DFT results

crystal, space group, case, theory, remark, result, experiment
NiSO4, Cmcm, "neutral S interstitial, 48-atom cell", PBEsol+U, not the ground state, cell spin magnetic moment 16 μB; max. atomic spin moment ms 1.809 μB, -
Cu3Al4, #160, -, PET-OMat-S (machine-learned potential), -, ΔHf -0.1 eV atom⁻¹, -
BaMnPF, #129, "(100) surface, 7.9 Å film", PBEsol+DMFT, -, long-time d-shell moment in the paramagnet (maximum over sites) 4.504 μB; largest instantaneous d-shell magnetic moment 4.561 μB, -
wurtzite cadmium selenide, #186, "Ge dopant on a Cd site, 1 in 18", DD-r2SCANH, "doubtful: the step to a band edge, which was taken from another method's bands, may not hold here", theoretical largest gap near EF 1.480 eV; theoretical HOMO-LUMO gap 1.480 eV, "undoped CdSe (hexagonal, P63mc): band gap 1.74 eV"
Hf2MnIr, #123, "(110) surface, 9.0 Å film", PBEsol, -, net magnetic moment μ 0.3 μB per atom, -
ZrSb, #63, "neutral H in an interstitial position, 36-atom cell", r2SCAN+D3(BJ)-ATM, -, density of electronic states g(E) within roughly 0.4 eV on either side of the Fermi level 0.515 states/eV per atom, -
Cs2TeCl4Br2, #139, "neutral Cl-site vacancy, 36-atom cell, from the pure elements", r2SCAN, -, formation energy E_f 2.0 eV, -
InGa2Al5N8, C222, "neutral H interstitial, 32-atom cell, from the pure elements", MS2, doubtful: it includes the strain energy of another functional's geometry, formation energy E_f 2.8 eV, -
MgHfAl2, #123, "Ag dopant on a Mg site, 1 in 8", HSE06, doubtful, substitution energy E_sub -0.2 eV, -
ZrTeS4, #12, -, HSE06+D3, -, theoretical smallest direct gap 1.496 eV, -
Hf6TiC5N2, #8, -, r2SCAN, -, cell parameter a 5.607 Å; cell parameter along the b axis 3.237 Å; lattice constant c 18.55 Å, -
Li2Ba2PSb, P-6m2, -, PET-OMat-S (machine-learned potential), -, Voigt–Reuss–Hill shear modulus 23.76 GPa; isotropic Young's modulus in the Voigt–Reuss–Hill (VRH) scheme 57.59 GPa; C11 67.91 GPa; C12 17.33 GPa; C13 20.41 GPa; C33 49.96 GPa, -
ZrTiSnS6, #156, "Ga dopant on a Ti site, 1 in 4", HSE03, -, theoretical largest gap near EF 0.502 eV; theoretical HOMO-LUMO gap 0.000 eV, -
MgHf5Ir6, C2/m, -, HSE06, -, density of electronic states g(E) within roughly 0.4 eV on either side of the Fermi level 0.323 states/eV per atom, -
HfZrN2, #194, -, PBEsol, -, incompressibility 270 GPa, -
B2 VRu, #221, "Pt dopant on a vanadium site, 1 in 16", r2SCAN-L, doubtful: it includes the strain energy of another functional's geometry, substitution energy E_sub -0.4 eV, -
Ta3W, P4/mmm, "Mo substituting for W, 1 in 8", r2SCAN, -, cell parameter a 4.615 Å; lattice constant c 3.264 Å; mean dopant-site bond length (CN = 8) 2.818 Å; relative change in mean atomic volume -0.047 %, -
zirconium tungstate, #31, "Cl dopant on an O site (site 4 of 6), 1 in 32", r2SCAN+rVV10, -, cell spin magnetic moment 1 μB; max. atomic spin moment ms 0.376 μB, -
Sc3Te2Se2, #12, -, PBEsol, -, lowest Γ-point phonon frequency excluding acoustic modes (imaginary reported as negative) 71.35 1/cm, -
Ga2AlP2Sb, #44, -, r2SCAN+SOC, -, hole effective mass (harmonic mean over directions) 0.209 m_e, -
TiWPt2Al4, #25, "neutral Al-site vacancy (site 2 of 4), 32-atom cell, from the pure elements", OFR2, doubtful: it includes the strain energy of another functional's geometry, formation energy E_f 2.4 eV, -
KCr3O8, #2, "neutral Cr-site vacancy (6-fold site), 36-atom cell, from the pure elements", r2SCAN, doubtful: two programs disagree under PBEsol, formation energy E_f 9.1 eV, -
alpha-KLuW, -, "neutral O-site vacancy (site 2 of 4), 24-atom cell", r2SCAN, doubtful, max. atomic spin moment ms 0.646 μB, -
Al5InP2As3Sb, Pmm2, -, PET-OMAD-S (machine-learned potential), -, ΔHf -0.4 eV atom⁻¹, -